| compound | space group | case | theory | result |
|---|---|---|---|---|
| AgO6TeV | P-31c, #163 | electrons | HSE06 with spin–orbit coupling | maximum power factor divided by relaxation time at 300 K 7.9 ×10¹⁰ W/(m K² s); maximum power factor divided by relaxation time at 600 K 17 ×10¹⁰ W/(m K² s); maximum power factor divided by relaxation time at 900 K 23 ×10¹⁰ W/(m K² s) |
| KLiO | Cmce, #64 | electrons | HSE06 with spin–orbit coupling | thermopower S with 1e+18 carriers/cm³ at 900 K -539 uV/K; thermopower S with 1e+19 carriers/cm³ at 900 K -343 uV/K; thermopower S with 1e+20 carriers/cm³ at 900 K -160 uV/K |
| InSe3 | P1, #1 | - | r2SCAN+rVV10 and r2SCAN | max. longitudinal piezo coefficient e 0.39 C/m2; effective d33 along the optimum direction 14.3 pC/N; maximum shear piezoelectric charge constant 37.2 pC/N; absolute value of the hydrostatic piezoelectric modulus dh 6.0 pC/N; largest longitudinal piezoelectric voltage constant 146 mV m/N; square of the maximum thickness-mode electromechanical coupling factor 4.7 % |
| PS2Se2Y | P-1, #2 | T = 300 K | r2SCAN+rVV10 | median group velocity vg of the heat carriers in the most thermally resistive direction 0.98 km/s; median heat-carrier lifetime in the least thermally conductive direction 23 ps |
| antiperovskite PPt3Sr | - | - | PBEsol with spin–orbit coupling | phonon energy ħω below which 50% of the resistivity ρ(77 K) arises 5.8 meV |
| Ge2OF5 | C2/m | - | DFT (r2SCAN) | highest polar longitudinal optical phonon frequency 744 cm^-1 |
| ScInO3 | R-3 | holes | r2SCAN with spin–orbit coupling | thermopower S with 1e+18 carriers/cm³ at 900 K 889 uV/K; thermopower S with 1e+19 carriers/cm³ at 900 K 690 uV/K; thermopower S with 1e+20 carriers/cm³ at 900 K 492 uV/K; thermopower S with 1e+21 carriers/cm³ at 900 K 294 uV/K |
| Al2Ge2O8Sr | P-3, #147 | - | DFT (r2SCAN) | constant-volume specific heat capacity at 298 K 0.546 J g⁻¹ K⁻¹ |